Calculated properties

| Formula | Case | Theory | Remark | Result |
|---|---|---|---|---|
| gaseous RuCpMe(CO)2⁻ | doublet, anion of: dicarbonyl(cyclopentadienyl)(methyl)ruthenium | ωB97X-D3(BJ) | - | net Hirshfeld charge on the Ru atom 0.30 e; Hirshfeld (stockholder) charge of coordinated cyclopentadienyl -0.41 e; total Hirshfeld charge of the methyl group -0.27 e; minimum Hirshfeld charge on a single CO ligand -0.37 e; most positive Hirshfeld charge on a single CO ligand -0.25 e; Hirshfeld spin density on Ru 0.33 |
| gaseous RuO4 | name: ruthenium tetroxide | ωB97X-D3(BJ) | - | net Hirshfeld charge on the Ru atom 1.07 e; partial charge per O atom (Hirshfeld) -0.27 e |
| gaseous Ru(PhEt)(dmbd)⁻ | doublet, anion of: (2,3-dimethylbutadiene)(ethylbenzene)ruthenium | ωB97X-D3(BJ) | the ion is at best metastable | net Hirshfeld charge on the Ru atom 0.35 e; Hirshfeld charge on the ethylbenzene ligand -0.67 e; Hirshfeld charge on the 2,3-dimethylbutadiene ligand -0.68 e; Hirshfeld spin density on Ru 0.14; Hirshfeld spin population on the ethylbenzene ligand 0.79; Hirshfeld spin population on the 2,3-dimethylbutadiene ligand 0.07 |
| gaseous RuMeCl⁻ | quartet, anion of: chloro(methyl)ruthenium | ωB97X-D3(BJ) | - | net Hirshfeld charge on the Ru atom -0.06 e; total Hirshfeld charge of the methyl group -0.44 e; net Hirshfeld charge on the Cl atom -0.51 e; Hirshfeld spin density on Ru 2.81; Hirshfeld spin population on the methyl ligand 0.07; Hirshfeld spin density on Cl 0.11 |
| gaseous Ru(CO)3(PF3)⁻ | doublet, anion of: tricarbonyl(trifluorophosphine)ruthenium | ωB97X-D3(BJ) | - | net Hirshfeld charge on the Ru atom 0.01 e; net charge on each carbonyl ligand from Hirshfeld population analysis -0.24 e; PF3 Hirshfeld charge -0.27 e; Hirshfeld spin density on Ru 0.39; lowest spin population on any one carbonyl ligand from Hirshfeld analysis 0.06; highest Hirshfeld spin population on one carbonyl ligand 0.23 |
| gaseous RuI(CO)3 | name: tricarbonyliodoruthenium | ωB97X-D3(BJ) | - | net Hirshfeld charge on the Ru atom 0.27 e; net Hirshfeld charge on the I atom -0.28 e; minimum Hirshfeld charge on a single CO ligand -0.06 e; most positive Hirshfeld charge on a single CO ligand 0.03 e; Hirshfeld spin density on Ru 0.98; Hirshfeld spin density on I 0.00 |
| gaseous RuO2Br2 | name: dibromodioxoruthenium | ωB97X-D3(BJ) | - | net Hirshfeld charge on the Ru atom 0.72 e; partial charge per O atom (Hirshfeld) -0.24 e; partial charge per Br atom (Hirshfeld) -0.12 e |
| gaseous Ru(acac)2(CO) | name: bis(acetylacetonato)(carbonyl)ruthenium | ωB97X-D3(BJ) | - | net Hirshfeld charge on the Ru atom 0.49 e; Hirshfeld charge on each acetylacetonato ligand -0.21 e; Hirshfeld fragment charge of CO -0.07 e |